Computed values

## TlPbFeBr5 (C2/c)
r²SCAN+U+rVV10 results
E_hull: 88 meV atom⁻¹
volumetric mass density: 5.14 g/cm^3
spin-orbit-corrected formation energy per atom: -0.819 eV per atom